Computed values

crystal & case & theory & remark & mean Bader charge of Ba [e] & mean Bader charge of Zr [e] & mean Bader charge of O [e] \\
\hline
Ba-doped tetragonal (P42/nmc) ZrO$_2$ with Ba on 3.12% of cation sites and compensating vacancies on 1.56% of O sites & lattice-matched to the polar phase's (111) plane under +1% biaxial strain, own minimum-energy orientation, cation disorder from a single Zr$_{31}$BaO$_{63}$ SQS & r²SCAN+rVV10 & the tetragonal cell is distorted, and is tetragonal only on average & 1.54 & 2.69 & -1.35 \\